First-principles data

rev-vdW-DF2 predicts that the surface reaction SiI$_{2}$CH$_{2}$CHCH$_{2}$_ads → CH$_{2}$CHCH$_{2}$_ads + SiI$_{2}$_ads on CoSi$_{2}$(111), Si termination (remark: not checked against measurements) has a surface reaction energy ΔE, each adsorbate in its own cell of 0.18 eV.
r²SCAN+rVV10 predicts that the reaction [C2H5O]* + Hf(NMe2)4 → NMe2* + [C2H5O]Hf(NMe2)3 (Hf(NMe2)4 = tetrakis(dimethylamido)hafnium) at a full inhibitor layer of ethanol (bound by EtOH → C2H5O* + ½ H2; 5.9 per nm²) on pristine Mo(110) (slab cell with a surface area of 1.54 nm²) (remark: not checked against measurements) has a reaction energy from the separated reactants to the adsorbed products of -0.13 eV.
rev-vdW-DF2 gives the dissociation of adsorbed CH$_{3}$NC(CH$_{3}$)NCH$_{2}$ into adsorbed CH$_{3}$NC(CH$_{3}$)NCH and H on the Al/Co-terminated CoAl(110) surface (remark: not checked against measurements) a surface reaction energy ΔE, each adsorbate in its own cell of -0.37 eV.
optB88-vdW//rev-vdW-DF2 predicts that *CHOH → *HCO + *H on t-MoSi$_{2}$(112) (tetragonal phase, Si-terminated) (remark: not checked against measurements; the surface itself rearranges) has a surface reaction energy ΔE, each adsorbate in its own cell of -0.64 eV.
rev-vdW-DF2 predicts that IrCl(ads) → Ir(ads) + Cl(ads) on I-covered Ir(111) (5.8 I atoms/nm²) (lateral cell area: 1.03 nm²) (remark: this method puts whole depositions too far uphill) has a surface reaction energy ΔE, each adsorbate in its own cell of -0.30 eV.
r²SCAN+rVV10//rev-vdW-DF2 gives the reaction Sc(CH3)Cl2* → ScCl2* + CH3* on Al/Sc-terminated Al3Sc(111) (remark: this method puts whole depositions too far uphill) a surface reaction energy ΔE, each adsorbate in its own cell of 0.05 eV.
RPBE//rev-vdW-DF2 gives the splitting of surface-bound C$_{2}$H$_{2}$ into 2 surface-bound CH fragments on the (111) face of rhodium already carrying 6.0 CO per square nanometer (lateral cell area: 1.01 nm²) (remark: not checked against measurements) a surface reaction energy ΔE, each adsorbate in its own cell of -0.38 eV.
rev-vdW-DF2 predicts that the dissociation step *OCCHCO → *CHCO + *CO on the (10$\bar{1}$1) facet of Ru (remark: not checked against measurements) has a surface reaction energy ΔE, each adsorbate in its own cell of -0.33 eV.
PBE0-D3(BJ) on r²SCAN+rVV10 geometries gives the reaction B-O + HF → B-F + H-O of one molecule with one B-O bond in borosilicate glass (Si$_{30}$B$_{8}$O$_{72}$ model, Si:B = 15:4) (min. found across such bonds) (remark: the same calculation in r2SCAN+rVV10 missed its lab check on reaction energies; the glass is a bond-switching model) an E(product) − E(empty glass) − E(free molecule) of -0.92 eV.
ωB97M-V//r²SCAN+rVV10 predicts that the reaction O-H* + SiPh(OMe)3 → O-SiPh(OMe)2* + MeOH (SiPh(OMe)3 = trimethoxy(phenyl)silane) on amorphous Al$_{2}$O$_{3}$ surface bearing 7.2 OH groups per nm² (slab cell with a surface area of 2.22 nm²) (remark: not checked against measurements; one patch of a glass that a learned potential made; the slab has a lower form) has a reaction energy from the separated reactants to the adsorbed products of -1.68 eV, a ΔE, separated reactants → separated products of -0.92 eV and a desorption energy of the gaseous by-product of 0.76 eV.
rev-vdW-DF2 on r²SCAN+rVV10 geometries predicts that the reaction Si-CH3 + H2 → Si-H + CH4 of one molecule with one Si-CH3 bond in porous low-k organosilicate glass (SiCOH) with two methyl groups per three Si atoms (simulated as Si$_{27}$C$_{18}$O$_{45}$H$_{54}$) (scission of a representative 1.83 Å bond, with 3 O and 1 C around the attacked silicon and 3 H and 1 Si around the leaving carbon, whose other bonds lie 110°, 110° and 112° from it) (remark: the same calculation in r2SCAN+rVV10 missed its lab check on reaction energies; the glass is a bond-switching model) has an E$_{products}$ − E$_{reactants}$ (free molecule and empty glass as reactants, byproduct removed to the gas phase) of -0.03 eV.
RPBE//r²SCAN+rVV10 predicts that the reaction Si2H5* + H* → SiH2* + SiH4(g) (elimination from an adsorbed fragment; the group's SiH3 leaves with the other site's H) at two neighbouring rebonded atoms at a step's foot (Si-Si2H5 and Si-H) on otherwise H-passivated Si(001)-2×1 surface with rebonded SB steps (lateral cell area of 4.73 nm²) (remark: not checked against measurements) has an overall reaction energy, products separated of 0.83 eV, a ΔE$_{r}$ to the adsorbed product state, prior to desorption of 0.97 eV and a desorption energy of the gaseous product of -0.14 eV.
RPBE//rev-vdW-DF2 predicts that RhI* → Rh* + I* on the Al,Rh-terminated (110) face of RhAl (remark: this method puts whole depositions too far uphill) has a surface reaction energy ΔE, each adsorbate in its own cell of 0.05 eV.
optB88-vdW//r²SCAN+rVV10 gives the reaction HfCl4 → HfCl3* + Cl* at a full inhibitor layer of butanethiol (bound by BuSH → C4H9S* + ½ H2; 5.4 per nm²), less one molecule per cell, on pristine Pt(111) (slab cell with a surface area of 1.67 nm²) (remark: not checked against measurements; the inhibitors move aside, over an unknown barrier) a reaction energy from the separated reactants to the adsorbed products of -0.87 eV.
optB88-vdW//rev-vdW-DF2 gives dissociation of adsorbed AlCl4 into adsorbed AlCl3 and an adsorbed Cl atom on Al-terminated γ-TiAl(110) (remark: this method puts whole depositions too far uphill) a surface reaction energy ΔE, each adsorbate in its own cell of -0.27 eV.
r²SCAN+rVV10 predicts that the reaction Zr-O + H2O → Zr-OH + H-O of one molecule with one Zr-O bond in Zr$_{2}$Al$_{2}$O$_{7}$ (amorphous) (for cleavage of one typical Zr–O bond of length 2.28 Å, Zr center bound to 8 O, departing O bound to 2 Al and 2 Zr, angles at O of 99°, 102° and 135° to the bond) (remark: this method missed its lab check on reaction energies; a learned potential made the glass; other bonds change too; the search is unsure in glasses with a metal; the attacked bond doesn't fully break) has an E(product) − E(empty glass) − E(free molecule) of 1.50 eV.